First-principles data

amorphous In-Ga-Zn oxide (In:Ga:Zn = 2:1:2), 13 O atoms (those within 4 Å of the defect) at interstitial H (charge -1; as H on metal; nearest metals Ga at 1.6 Å, Ga at 2.1 Å, Zn at 2.9 Å, Ga at 3.2 Å and Ga at 3.2 Å) by DFT (r2SCAN) (remark: not checked against measurements; a learned potential made the glass; usually not the lowest form at this charge; without the cell's charged background, about 0.2 eV higher per unit of positive charge) → average initial-state O 1s BE shift vs. the same atoms in the defect-free cell -0.05 eV
the reaction SiHF* → SiF* + H* on Mo(111) by harmonic transition-state theory on optB88-vdW//rev-vdW-DF2 (remark: the same calculation in rev-vdW-DF2 missed its lab check on barriers) → log10 k_f(200 °C) in s⁻¹ 11.7, log10 k_f(300 °C) in s⁻¹ 12.0, log10 k_f(400 °C) in s⁻¹ 12.2, base-10 logarithm of the per-site reverse rate constant in s⁻¹ at 300 °C and unit coverages 8.3
monoclinic (P21/c) ZrO2 with Ca on 3.12% of the cation sites and Nb on 6.25% of the cation sites, stress-free, one quasi-random Zr29Nb2CaO64 cell by r2SCAN+rVV10 → mean Bader charge on Nb atoms 2.88 e, mean Bader charge on Zr atoms 2.68 e, mean Bader charge on Ca atoms 1.58 e, mean Bader charge on O atoms -1.33 e
pristine α-Al₂O₃(0001), ordered monolayer of the sulfonic acid C12H26O3S (R-SO3H → RSO3* + H*, R = dodecyl, H* on a surface anion), areal density 2.56 nm⁻², 1-molecule supercell by rev-vdW-DF2 → no. of gauche bonds in tails 0 per cell, average number of bonds between adsorbate and surface, N_b 2 per molecule, mean O_ads–Al_surf bond length 1.88 Å